According to PBEsol, ordered CdSn$_{0.5}$Si$_{0.5}$As$_{2}$ (space group No. 121) (uniaxial [100] strain of +2.4%) has a near-Fermi-level density of states (DOS, window half-width ≈ 0.2 eV) of 0.106 states/eV per atom, a total energy per atom referenced to zero strain of 2.027 meV per atom and a σ (uniaxial, tension positive) of 1.081 GPa.